DFT results

At the r²SCAN level, tantalum nitride [Fm-3m, No. 225] (tensile loading in the [110] direction, uniaxial stress state) (remark: in r2SCAN the structure is unstable, or nearly so, even before it's strained) shows a deformation energy ΔE at 1% strain in tension of 0.5 meV/atom, a deformation energy ΔE at 2.5% strain in tension of 3.4 meV/atom, a deformation energy ΔE at 5% strain in tension of 13.8 meV/atom, a deformation energy ΔE at 6.2% strain in tension of 20.6 meV/atom, a deformation energy ΔE at 6.9% strain in tension of 24.4 meV/atom and a deformation energy ΔE at 7.2% strain in tension of 26.2 meV/atom. At the PBE0-D3(BJ) level, the gas-phase reaction AsF → As + F shows an initial-state As-F bond length for the ligand that is lost of 1.740 angstrom, a total bond order to the leaving ligand (Wiberg-Mayer analysis) of 0.84, a relaxed force constant (1/compliance constant) of the scissile bond of 423 N/m, a q_Bader(leaving ligand) in the reactant of -0.68 e and an electronic dissociation energy to unrelaxed fragments of 406 kJ mol⁻¹. According to rev-vdW-DF2 with HSE06 band edges, Au in an interstitial position in cubic gallium arsenide (chemical potentials referenced to the elemental phases) (remark: a lower state may be missing; not checked against measurements) has a formation energy for EF in the middle of the band gap of 2.57 eV and a most stable charge state with the Fermi level at midgap of 1 e. According to HSE, O vacancy decorated with 2 H atoms near the amorphous Al2O3/amorphous In3GaZn2O8 interface (5.2 angstroms inside the Al2O3 (amorphous) from interface 1) (remark: one site in one model; one charge is only metastable; this method missed its lab check) has a (+2/+1) charge transition level above the a-In3GaZn2O8 VBM of 5.42 eV and a (+2/0) charge transition level above the a-In3GaZn2O8 VBM of 3.46 eV. At the ωB97M-V//ωB97X-D3(BJ) level, the gas-phase dissociation Nb(OEt)3⁻ → Nb(OEt)2⁻ + OEt (remark: not checked against measurements; a structure keeps a stray imaginary mode; the ion is at best metastable) shows a dissociation energy at 0 K of 3.61 eV. According to r2SCAN+rVV10, a top Hf atom (originally bonded to 4 O and 3 Cl) carrying 1 CO on chlorinated monoclinic HfO2(-111), with 9.2 Cl per nm² (1.31 nm² cell) (remark: includes the strain of a crowded layer) has a Bader charge q of the hafnium atom of 2.47 e, a sum of the Bader charges of the ligands of 0.01 e, an outward displacement of the Hf atom of 3.61 angstrom, a shortest hafnium–surface bond length of 2.42 angstrom and a number of remaining Hf–surface bonds of 3. At the r²SCAN level, an O atom (bonded to 1 In and 2 Ga; 3.12 Å from the defect) at interstitial H (charge -1; as a hydroxyl; nearest metals In at 2.5 Å, In at 2.5 Å, In at 2.8 Å, Zn at 2.8 Å and In at 3.0 Å) in amorphous InGaZnO4 (cooled at 270 K/ps) (remark: not checked against measurements; a learned potential made the glass; metals trap two of the electrons, and in HSE06 such forms are almost never as stable as charge +1; without the cell's charged background, about 0.2 eV higher per unit of positive charge; with the core hole its sign may differ) shows an initial-state O 1s binding energy relative to the average for oxygen in the defect-free film of 0.42 eV and an O 1s binding energy shift without final-state effects, relative to the same atom in the absence of the defect of 0.00 eV. According to HSE06 ΔSCF on r2SCAN geometries, an O atom (of a hydroxyl; neighbours Ga at 1.84 Å (which has 4 O), In at 2.17 Å (6 O); H at 0.997 Å; 1.0 Å from the defect) at interstitial H (charge +1; as a hydroxyl; nearest metals Zn at 2.4 Å, Ga at 2.4 Å, In at 2.7 Å, Zn at 3.1 Å and In at 3.1 Å) in amorphous oxide with a metal composition of In:Ga:Zn = 1:3:2 (remark: a learned potential made the glass; without the cell's charged background, about 0.2 eV higher per unit of positive charge) has an EB(O 1s) − ⟨EB(O 1s, defect-free film)⟩ of 1.24 eV. According to ωB97M-V without VV10//ωB97X-D3(BJ), gaseous Zn(nBu) (name: butylzinc) has an electric dipole moment of 0.57 D. At the r2SCAN-D4//ωB97X-D3(BJ) level, the gas-phase electron–AlH2(OH2) collision process yielding the AlH(OH2)⁺ fragment ion, a neutral H atom and 2 free electrons (remark: not checked against measurements) shows a thermodynamic threshold (T = 0 K) of 9.13 eV. According to HSE, Cr hopping between interstitial positions in baddeleyite (zirconia) (path: the lowest for long-range travel along one line, charge +3) (remark: a rival form or path lies close; not checked against measurements) has a migration volume ΔVm = ∂Em/∂P of 4.4 Å3. According to LAK on r2SCAN geometries, an O atom (bonded to 4 In; 2.73 Å from the defect) at interstitial H (charge +1; as a hydroxyl; nearest metals In at 2.5 Å, In at 2.5 Å, In at 2.7 Å, In at 2.8 Å and In at 2.9 Å) in amorphous In2O3 (remark: such values missed their lab check; a learned potential made the glass) has a nuclear quadrupole coupling constant C_Q of ¹⁷O of -2.74 MHz.